{"formula": "tetragonal Co3Fe4", "sg": "I4/mmm", "case": "(100) surface plane, 5.6 Å thick", "xc": "HSE", "remark": "doubtful: it includes the strain energy of another functional's geometry", "surface energy σ [J m⁻²]": 2.68}
{"formula": "Ag3Zn4Al4", "sg": "P-1", "case": "(100) surface, 9.4 Å film", "xc": "r²SCAN", "surface energy σ [J m⁻²]": 1.05}
{"formula": "Ta3Mo", "sg": "I4/mmm", "case": "(100) surface, 11.5 Å film", "xc": "PET-OMAD-S (machine-learned potential)", "surface energy σ [J m⁻²]": 2.66}
{"formula": "TaAu2Cu", "sg": "P4/mmm", "case": "(110) surface, 8.2 Å film", "xc": "PET-OMat-S (machine-learned potential)", "surface energy σ [J m⁻²]": 1.51}
{"formula": "SrAg2SbAs", "sg": "P4/nmm", "case": "(100) surface, 9.2 Å film", "xc": "r²SCAN", "surface energy σ [J m⁻²]": 0.62}
{"formula": "tetragonal Ba6CaMg", "sg": "I4/mmm", "case": "(100) surface plane, 15.9 Å thick", "xc": "DFT-LDA", "remark": "doubtful: it includes the strain energy of another functional's geometry", "surface energy σ [J m⁻²]": 0.61}
{"formula": "hexagonal CuPd3", "sg": "P63/mmc", "case": "(0001) surface plane, 4.4 Å thick", "xc": "r2SCAN+SOC", "surface energy σ [J m⁻²]": 1.50}
{"formula": "trigonal Cs2I6Th", "sg": "P-3m1", "case": "(10-10) surface plane, 14.5 Å thick", "xc": "HSE", "surface energy σ [J m⁻²]": 0.05}
{"formula": "tetragonal HfMgSc", "sg": "P4/nmm", "case": "(100) surface plane, 6.3 Å thick", "xc": "PET-OMat-S (machine-learned potential)", "surface energy σ [J m⁻²]": 1.25}
{"formula": "Y2Fe2CSn2", "sg": "C2/m", "case": "(010) surface, 8.1 Å film", "xc": "HSE", "remark": "doubtful: it includes the strain energy of another functional's geometry", "surface energy σ [J m⁻²]": 0.69}
{"formula": "tetragonal FeNbNi2", "sg": "I4/mmm", "case": "(100) surface plane, 5.4 Å thick", "xc": "PET-OMat-S (machine-learned potential)", "surface energy σ [J m⁻²]": 2.36}
{"formula": "orthorhombic AgIn2Ni", "sg": "Imm2", "case": "(010) surface plane, 6.5 Å thick", "xc": "PET-OMat-S (machine-learned potential)", "remark": "doubtful: the cell's symmetry or starting geometry may have kept it from a lower structure", "surface energy σ [J m⁻²]": 0.76}
{"formula": "cubic MgRhRuZr", "sg": "F-43m", "case": "(110) surface plane, 8.9 Å thick", "xc": "r²SCAN", "surface energy σ [J m⁻²]": 2.01}
{"formula": "monoclinic Ag2O2Pd", "sg": "C2/m", "case": "(110) surface plane, 11.3 Å thick", "xc": "r²SCAN", "surface energy σ [J m⁻²]": 1.41}
{"formula": "monoclinic CdK2S4Sn", "sg": "C2", "case": "(100) surface plane, 17.7 Å thick", "xc": "HSE", "surface energy σ [J m⁻²]": 0.24}
{"formula": "monoclinic MgSc5Se6", "sg": "C2/m", "case": "(010) surface plane, 11.5 Å thick", "xc": "PET-OMat-S (machine-learned potential)", "surface energy σ [J m⁻²]": 0.72}